hexagonal Sc₃Ru₂IrAl₃ (P6̄2m), neutral scandium-site vacancy, 27-atom cell, from the pure elements / hybrid DFT (HSE06) (remark: doubtful: it includes the strain energy of another functional's geometry) / defect formation energy: 3.72 eV
La4Rh (I41/amd), neutral La-on-Rh antisite, 30-atom cell, Rh-rich / DFT (r2SCAN) / defect formation energy: 3.72 eV